Computed values

Zr6C5 in C2/m by r²SCAN → width of the hyperbolic range of photon energy 0.00 eV, chroma C* 1, lightness L* 72, redness a* -1, yellowness b* 1, least plasma energy over polarisations 3.20 eV
CrHfSi in Pnma by r²SCAN → width of the hyperbolic range of photon energy 0.00 eV, chroma C* 0.0, lightness L* 75.3, redness a* 0.00, yellowness b* 0.0, least plasma energy over polarisations 1.32 eV
Ti3SiN2 in P63/mmc by r²SCAN → width of the hyperbolic range of photon energy 0.00 eV, chroma C* 9, lightness L* 83.1, redness a* 1, yellowness b* 8, least plasma energy over polarisations 3.03 eV
BiPt2Te3 in P-3m1 by r²SCAN → width of the hyperbolic range of photon energy 0.00 eV, chroma C* 1.8, lightness L* 79, redness a* 1, yellowness b* -2, least plasma energy over polarisations 3.70 eV
PaP2 in P4/nmm by r2SCAN+rVV10 → width of the hyperbolic range of photon energy 0.10 eV, chroma C* 3, lightness L* 78, redness a* -1, yellowness b* -2, least plasma energy over polarisations 1.76 eV
Co4Fe3Ge2 in P-3m1 by r²SCAN → width of the hyperbolic range of photon energy 0.00 eV, chroma C* 6, lightness L* 79, redness a* -2, yellowness b* 5, least plasma energy over polarisations 5.30 eV
Al3PtLu3Ge2 in P-62m by r2SCAN+rVV10 → width of the hyperbolic range of photon energy 0.00 eV, chroma C* 2, lightness L* 76, redness a* 0.00, yellowness b* -2, least plasma energy over polarisations 3.00 eV
V2Si in Pnma by r²SCAN → width of the hyperbolic range of photon energy 0.00 eV, chroma C* 3, lightness L* 79, redness a* 0.00, yellowness b* 3, least plasma energy over polarisations 1.43 eV
LaPtGeSi in Cmcm by r²SCAN → width of the hyperbolic range of photon energy 0.00 eV, chroma C* 3, lightness L* 74, redness a* -1, yellowness b* 3, least plasma energy over polarisations 3.30 eV
Pb3Co2La9 in P-3m1 by r²SCAN → width of the hyperbolic range of photon energy 0.00 eV, chroma C* 7, lightness L* 74.9, redness a* 5, yellowness b* -5, least plasma energy over polarisations 2.17 eV
Nb5W3 in R-3m by r²SCAN → width of the hyperbolic range of photon energy 0.00 eV, chroma C* 1, lightness L* 79.8, redness a* 0.00, yellowness b* 1, least plasma energy over polarisations 6.70 eV
TaZr2C3 in Immm by r²SCAN → width of the hyperbolic range of photon energy 0.00 eV, chroma C* 8, lightness L* 65, redness a* -5, yellowness b* -6, least plasma energy over polarisations 5.36 eV
HgPb2Sb2 in R-3m by r2SCAN+rVV10 → width of the hyperbolic range of photon energy 0.00 eV, chroma C* 0.0, lightness L* 92, redness a* 0.00, yellowness b* 0.0, least plasma energy over polarisations 8.03 eV
Mn3Al2B2 in Cmmm by r²SCAN → width of the hyperbolic range of photon energy 0.00 eV, chroma C* 6, lightness L* 73.9, redness a* 3, yellowness b* 5, least plasma energy over polarisations 2.95 eV
GaPt4Sc2Ge in Amm2 by r²SCAN → width of the hyperbolic range of photon energy 0.00 eV, chroma C* 3, lightness L* 76, redness a* -1, yellowness b* 3, least plasma energy over polarisations 2.54 eV
Hf3GaN2 in P63/mmc by r²SCAN → width of the hyperbolic range of photon energy 0.00 eV, chroma C* 6, lightness L* 83, redness a* -5, yellowness b* 4, least plasma energy over polarisations 2.99 eV
Cu2YGe2 in I4/mmm by r²SCAN → width of the hyperbolic range of photon energy 0.00 eV, chroma C* 4, lightness L* 74, redness a* 4, yellowness b* -1, least plasma energy over polarisations 4.52 eV
SnCuTi in P63mc by r2SCAN+rVV10 → width of the hyperbolic range of photon energy 0.00 eV, chroma C* 4, lightness L* 71, redness a* 3, yellowness b* -2, least plasma energy over polarisations 1.38 eV
Co2NbB in P21/c by r²SCAN → width of the hyperbolic range of photon energy 0.00 eV, chroma C* 1, lightness L* 80, redness a* 0.00, yellowness b* 0.0, least plasma energy over polarisations 1.12 eV
Y5Si3H in P63/mcm by r²SCAN → width of the hyperbolic range of photon energy 0.00 eV, chroma C* 3, lightness L* 72, redness a* -1, yellowness b* -3, least plasma energy over polarisations 1.81 eV
BiAg3Se4 in C2/m by r2SCAN+rVV10 → width of the hyperbolic range of photon energy 0.00 eV, chroma C* 8, lightness L* 71, redness a* -1, yellowness b* -7, least plasma energy over polarisations 2.81 eV
Pt4La3 in R-3 by r2SCAN+D4 → width of the hyperbolic range of photon energy 0.00 eV, chroma C* 4, lightness L* 76, redness a* 1, yellowness b* 4, least plasma energy over polarisations 2.09 eV
Zn2Pd6Y3 in Im-3m by r²SCAN → width of the hyperbolic range of photon energy 0.00 eV, chroma C* 1, lightness L* 77.5, redness a* 0.00, yellowness b* 1, least plasma energy over polarisations 2.71 eV
Nb4SiTe4 in Pbam by r2SCAN+rVV10 → width of the hyperbolic range of photon energy 0.00 eV, chroma C* 2, lightness L* 69.7, redness a* -2, yellowness b* 0.0, share of sunlight that a flat surface absorbs 58 %